Bi3InS6 (R3m) was studied in HSE06, where its theoretical band gap equals 1.64 eV.
Within r2SCAN, CaZnGa6 (P4/mmm) is found to have a theoretical band gap of 0.00 eV.
In2HfS3 (P2_1/m) (start: r²SCAN) was studied in GW (G0W0 from r²SCAN), where its theoretical band gap equals 0.69 eV.
Ga2SnBr6 (R3) was studied in HSE06+D3, where its theoretical band gap equals 3.16 eV.
Within r²SCAN+rVV10, La16Pd15ZnSb32 (I-42m) is found to have a theoretical band gap of 0.00 eV.
Within r²SCAN+rVV10, SnBi2Se (R-3m) is found to have a theoretical band gap of 0.00 eV.
Within r2SCAN, Zr6RuSb2 (P-62m) is found to have a theoretical band gap of 0.00 eV.
In2AlP3 (I-4m2) was studied in HSE06, where its theoretical band gap equals 2.12 eV.
2H-gallium(II) sulfide was studied in HSE06, where its theoretical band gap equals 2.40 eV. As measured, it has a band gap of 2.5 eV.
Ba4VN4 (P-1) was studied in r2SCAN, where its theoretical band gap equals 0.17 eV.
Within HSE06, Sc23ReSe24S24 (P1) is found to have a theoretical band gap of 1.39 eV.
Cd15IrO8Te8 (P1) was studied in HSE06, where its theoretical band gap equals 0.12 eV.
N2S3O5 (P21/c) was studied in TASK, where its theoretical band gap equals 3.32 eV.
Within HSE06, NaBi5Nb4O18 (Cm) is found to have a theoretical band gap of 3.98 eV. Experiment gives Na0.5Bi2.5Nb2O9 (alloy, Aurivillius, Cmc21) an optical gap of 3.46 eV (ceramic, 298 K, Tauc-Lorentz gap, spectroscopic ellipsometry).
Within DD-RSH-CAM with spin-orbit coupling, Li3Zn(CO3)(PO4) (P2_1) is found to have a theoretical band gap of 9.41 eV.
TiBi (P4/nmm) was studied in rev-vdW-DF2, where its theoretical band gap equals 0.00 eV.